crystal & system & theory & remark & result \\
\hline
hydrogen-occupied oxygen vacancy (one H) in a-In-Ga-Zn-O, metal atomic ratio In:Ga:Zn = 2:3:1 & at E$_F$ = E$_{CBM}$, against ½O$_2$ and ½H$_2$ & DFT-r2SCAN & a learned potential made the glass; not checked against measurements & σ(E$_f$) over sites, q = +1 0.45 eV \\
N_O in amorphous In-Ga-Zn-O (In:Ga:Zn = 5:1:3) & at E$_F$ = E$_{CBM}$, against ½N$_2$ and ½O$_2$ & DFT-HSE06 & a learned potential made the glass; not checked against measurements, and a related check on crystals missed; a single hole may be bound too weakly & σ(E$_f$) over sites, q = 0 0.25 eV \\
O vacancy in amorphous In–Ga–O with a cation ratio In:Ga of 1:1 & E$_F$ − E$_{CBM}$ = 0, Δμ = 0 with respect to ½O$_2$ & DFT-HSE06 & a learned potential made the glass; not checked against measurements; some of its traps are shallow in r2SCAN, and may ionise in a larger cell & σ(E$_f$) over sites, q = 0 0.47 eV \\
Cl-for-O substitution in amorphous In-Zn oxide with 1 In to every 2 Zn & at E$_F$ = E$_{CBM}$, against ½Cl$_2$ and ½O$_2$ & DD-PBE0 & a learned potential made the glass; not checked against measurements & σ(E$_f$) over sites, q = +1 0.41 eV \\
Cl interstitial in amorphous Ga$_2$O$_3$ & E$_F$ − E$_{CBM}$ = 0, Δμ = 0 with respect to ½Cl$_2$ & DFT-HSE06 & a learned potential made the glass; not checked against measurements & σ(E$_f$) over sites, q = -1 0.31 eV \\
two H at a single O vacancy site in amorphous In Ga Zn oxide with In, Ga and Zn in the atomic ratio 10:1:1 & at E$_F$ = E$_{CBM}$, against ½O$_2$ and ½H$_2$ & DD-PBE0 & a learned potential made the glass; not checked against measurements & σ(E$_f$) over sites, q = +2 0.46 eV; σ(E$_f$) over sites, q = 0 0.40 eV \\
an O vacancy holding one H in amorphous In-Zn oxide (In:Zn = 2:1) & Fermi level at the conduction band minimum, against ½O2 and ½H2 & DFT-r2SCAN & a learned potential made the glass; not checked against measurements; some of its traps are shallow in r2SCAN, and may ionise in a larger cell & σ(E$_f$) over sites, q = -1 0.68 eV \\
interstitial O in amorphous InGaZnO4 of low density (5.53 g/cm³) & Fermi level at the conduction band minimum, against ½O2 & DD-PBE0 & a learned potential made the glass; not checked against measurements, and a related check on crystals missed & σ(E$_f$) over sites, q = 0 0.26 eV; σ(E$_f$) over sites, q = -2 0.43 eV \\